Calculated properties

At the DFT (r2SCAN) level, ZnSe (space group F4̄3m) ((111)[112̄] shear loading, all other σ_ij = 0) shows a length of the most stretched Zn–Se bond at 17.5% shear strain of 2.475 Å, a length of the most stretched Zn–Se bond at 21% shear strain of 2.482 Å, a length of the most stretched Zn–Se bond at 24.5% shear strain of 2.491 Å, a length of the most stretched Zn–Se bond at 28% shear strain of 2.502 Å, a length of the most stretched Zn–Se bond at 31.5% shear strain of 2.513 Å and a length of the most stretched Zn–Se bond at 35% shear strain of 2.524 Å.